Simulation summary

Task: estimate the r²SCAN+rVV10 result for the cubic MgCa3Se4(310) surface (No. 221).
Answer: specific surface energy 0.68 J m-2

Task: estimate the HSE06 result for monoclinic Ga5P3Se3 (No. 9) (carriers: electrons).
Answer: smallest principal electron effective mass (HSE06) 0.29 m_e, me* (HSE06, heaviest direction) 1.01 m_e, assured electron density-of-states effective mass (HSE06) 1.16 m_e, electron Fermi-surface complexity factor calculated with the HSE06 hybrid functional 5, assured Nv*K* for electrons (HSE06) 3.9 and smallest HSE06 direct gap between the first and second conduction bands near the band edge 0.00 eV